Computed values

non-polar orthorhombic (Pbcn) HfO2 with Sr on 6.25% of the cation sites and compensating vacancies on 3.12% of the O sites, with the dopants filling adjacent cation planes in turn, normal to the polar phase's b axis, stress-free, Hf30Sr2O62 cell / HSE06 on r²SCAN+rVV10 geometries (remark: not checked against measurements) / calculated band gap (counting any defect levels) 5.18 eV
coherent rutile TiO2/SiO2 multilayer with periodic (100) stacking, 2 and 1 cation planes in turn, stress-free, space group Pnnm / HSE06 on r²SCAN+rVV10 geometries (remark: not checked against measurements) / calculated band gap 3.29 eV
P42/nmc-phase ZrO2 whose cation sites are 18.8% Sb and whose O sites are 4.69% vacant, the vacancies compensating the dopant, stress-free, one quasi-random Zr26Sb6O61 cell / HSE06 on r²SCAN+rVV10 geometries (remark: not checked against measurements; the tetragonal cell is distorted, and is tetragonal only on average) / calculated band gap (counting any defect levels) 3.99 eV
vacancy-compensated ZB AlN (2.08% of cation sites and 2.08% of N sites vacant), stress-free, Al47N47 cell / PBEsol (remark: the same calculation in HSE06 missed its lab check) / calculated band gap (counting any defect levels) 0.32 eV
perovskite-type CaTiO3 incorporating 1 Al on the Ti sublattice and 1 H in the interstices per 8 formula units, lowest arrangement found, stress-free, space group P1 / DD-PBE0 on r²SCAN+rVV10 geometries (remark: not checked against measurements) / calculated band gap 3.98 eV
Ruddlesden-Popper Sr2TiO4 with 2 Sr replaced by Ba per 4 formula units, lowest arrangement found, stress-free, space group Pmma / DD-PBE0 on r²SCAN+rVV10 geometries (remark: not checked against measurements) / calculated band gap 3.73 eV
In-doped polar orthorhombic HfO2 (Pca2₁) with In on 12.5% of cation sites and charge-compensating vacancies on 3.12% of O sites, stress-free, one quasi-random Hf28In4O62 cell, uniform polarization reversal through the tetragonal structure / HSE06 on r²SCAN+rVV10 geometries (remark: the tetragonal structure is no minimum here, so the path may pass by others) / calculated band gap (at the transition state) 5.31 eV
Si-substituted polar orthorhombic ZrO2 (6.25% of cation sites) with plane-by-plane dopant filling of adjacent cation planes normal to the Pca2_1 c axis, stress-free, Zr30Si2O64 cell / HSE06 (remark: not checked against measurements) / calculated band gap (counting any defect levels) 5.35 eV
w-AlN:Sc with Sc at 16.7% of cation sites, (0001) film at -1% biaxial strain, one quasi-random Al40Sc8N48 cell / HSE06 on r²SCAN+rVV10 geometries (remark: this method missed its lab check) / calculated band gap (counting any defect levels) 5.36 eV
zinc- and titanium-codoped wurtzite AlN, with 12.5% and 12.5% of cation sites occupied, respectively, stress-free, one quasi-random Al36Zn6Ti6N48 cell / HSE06 (remark: this method missed its lab check) / calculated band gap (counting any defect levels) 2.49 eV
wurtzite Al0.83Sc0.17N with Gd on 4.17% of the cation sites, stress-free, one quasi-random Al38Sc8Gd2N48 cell / HSE06 on r²SCAN+rVV10 geometries (remark: this method missed its lab check; 4f levels left out) / calculated band gap (counting any defect levels) 4.87 eV
perovskite-type SrTiO3 incorporating 1 Ga on the Ti sublattice and 1 H in the interstices per 4 formula units, lowest arrangement found, stress-free, space group Pm / HSE06 on r²SCAN+rVV10 geometries (remark: not checked against measurements) / calculated band gap 3.39 eV
Si-doped m-HfO2 (P21/c), 6.25 cat% Si, clamped to the polar phase's (001) plane at +3% biaxial strain, in its own lowest orientation, one quasi-random Hf30Si2O64 cell / HSE06 on r²SCAN+rVV10 geometries (remark: not checked against measurements) / calculated band gap (counting any defect levels) 5.79 eV
w-GaN:B with B at 16.7% of cation sites, (0001) film at 0% biaxial strain, one quasi-random Ga40B8N48 cell / LDA (remark: the same calculation in HSE06 missed its lab check) / calculated band gap (counting any defect levels) 2.58 eV
Si-doped polar orthorhombic (Pca2_1) ZrO2 with Si on 3.12% of the cation sites and uncompensated vacancies on 3.12% of the O sites, stress-free, one quasi-random Zr31SiO62 cell / PBEsol (remark: not checked against measurements) / calculated band gap (counting any defect levels) 0.93 eV
5-layer stack of BN in Ab Ca Ab Ca Ab stacking, sites lettered from the bottom, anions in capitals / HSE06 on r²SCAN+rVV10 geometries (remark: not checked against measurements) / calculated band gap 5.70 eV
rutile TiO2 supercell (8 formula units) containing 1 interstitial H plus 1 Al substituting for Ti, lowest arrangement found, (101) film clamped to the lattice of RuO2, space group P1 / DD-PBE0 on r²SCAN+rVV10 geometries (remark: not checked against measurements; for one orientation of the dopants) / calculated band gap 3.55 eV
monoclinic (P21/c) HfO2 with La on 12.5% of the cation sites and compensating vacancies on 3.12% of the O sites, clamped to the polar phase's (111) plane at +2% biaxial strain, in its own lowest orientation, one quasi-random Hf28La4O62 cell / HSE06 on r²SCAN+rVV10 geometries (remark: not checked against measurements) / calculated band gap (counting any defect levels) 5.37 eV
calcium- and zirconium-codoped wurtzite AlN, with 8.33% and 8.33% of cation sites occupied, respectively, stress-free, one quasi-random Al40Ca4Zr4N48 cell / HSE06 on r²SCAN+rVV10 geometries (remark: this method missed its lab check) / calculated band gap (counting any defect levels) 3.46 eV
w-GaN:Sb with Sb at 33.3% of cation sites, stress-free, one quasi-random Ga32Sb16N48 cell / r²SCAN+rVV10 (remark: the same calculation in HSE06 missed its lab check) / calculated band gap (counting any defect levels) 0.83 eV
5-layer stack of WSe2 in AbA CaC BcB CaC AbA stacking, sites lettered from the bottom, anions in capitals / HSE06 on r²SCAN+rVV10 geometries (remark: not checked against measurements) / calculated band gap 1.64 eV
w-AlN:Er with Er at 41.7% of cation sites, stress-free, one quasi-random Al28Er20N48 cell, lowest unconstrained path found for polarization reversal in 48 formula units / HSE06 on r²SCAN+rVV10 geometries (remark: 4f levels left out) / calculated band gap (at the transition state) 3.47 eV
wurtzite GaN with substitutional Ca on 6.25% of cations, charge-compensated by N vacancies on 2.08% of the N sublattice, stress-free, one quasi-random Ga45Ca3N47 cell / HSE06 on r²SCAN+rVV10 geometries (remark: this method missed its lab check) / calculated band gap (counting any defect levels) 2.01 eV
layered hexagonal (held flat) Al0.75Sc0.25N with P on 8.33% of the anion sites, stress-free, one quasi-random Al36Sc12P4N44 cell / HSE06 on r²SCAN+rVV10 geometries (remark: this method missed its lab check) / calculated band gap (counting any defect levels) 2.10 eV